Calculated properties

formula & case & theory & remark & activation energy relative to the separately adsorbed reactants [eV] \\
\hline
*H$_{2}$O + *Cl → *HCl + *OH on the mixed Al/Rh-terminated RhAl(110) surface & - & RPBE//rev-vdW-DF2 & - & 0.93 \\
surface step Al(C$_{2}$H$_{5}$)* + H* → Al* + C$_{2}$H$_{6}$* on the Al/Co-terminated CoAl(110) surface & - & optB88-vdW//rev-vdW-DF2 & the same calculation in rev-vdW-DF2 missed its lab check & 1.92 \\
surface reaction CH$_{2}$CH(ads) + O(ads) → CH$_{2}$C(ads) + OH(ads) on Ru(0001) & - & optB88-vdW//rev-vdW-DF2 & the same calculation in rev-vdW-DF2 missed its lab check & 1.34 \\
surface reaction CCHCHCCCHO(ads) + O(ads) → CCHCHCCCO(ads) + OH(ads) on Rh(211) & - & r2SCAN+rVV10//rev-vdW-DF2 & the same calculation in rev-vdW-DF2 missed its lab check; the slab's lower magnetic state isn't used & 1.43 \\
reaction Ir(hfac)* + O* → Ir* + CF3C(O)2CHC(CF3)O* on Ir(111) & hfac: hexafluoroacetylacetonate & rev-vdW-DF2 & this method missed its lab check; the saddle is only one stage's, and another may be higher; DFT didn't follow the whole path & 2.09 \\
WCl$_{5}$_ads + AlH$_{2}$_ads → WCl$_{4}$_ads + AlH$_{2}$Cl_ads over W(110) & - & optB88-vdW//rev-vdW-DF2 & the same calculation in rev-vdW-DF2 missed its lab check; the barrier may be far too high, as the path may not begin at the reactant's lowest pose; only an estimate, as no saddle converged & 0.67 \\
reaction NH* + O* → OH* + N* on Si-terminated TaSi$_{2}$(10$\bar{1}$2) & - & rev-vdW-DF2 & this method missed its lab check; the surface itself rearranges & 1.22 \\
surface step MoCl$_{5}$* + Si* ⟶ MoCl$_{4}$* + SiCl* on tetragonal MoSi$_{2}$(112) terminated by Si & - & r2SCAN+rVV10//rev-vdW-DF2 & the same calculation in rev-vdW-DF2 missed its lab check; the surface itself rearranges; a lower path, on which other bonds change too, may exist; further bonds break past the saddle & 0.73 \\
the reaction Mo(EtCp)2* + O* → Mo(cyclo[C(CH2CH2)CHCHCHCH])(EtCp)* + OH* on Mo(110) & - & rev-vdW-DF2 & this method missed its lab check & 1.53 \\
the reaction Ru(Cp)* + H* → Ru* + CpH* on Ru/Si-terminated CsCl-type RuSi(110) & - & rev-vdW-DF2 & this method missed its lab check; the saddle is only one stage's, and another may be higher; DFT didn't follow the whole path & 2.85 \\
surface reaction CH$_{3}$C(O)CHC(CH$_{2}$)O(ads) + O(ads) → CH$_{2}$C(O)CHC(CH$_{2}$)O(ads) + OH(ads) on Pt(111) & - & RPBE//rev-vdW-DF2 & the barrier may be too low, as DFT didn't follow the whole path & 1.20 \\
the reaction H2O* + Br* → HBr* + OH* on Si-terminated Mo3Si(110) & - & r2SCAN+rVV10//rev-vdW-DF2 & the same calculation in rev-vdW-DF2 missed its lab check & 0.75 \\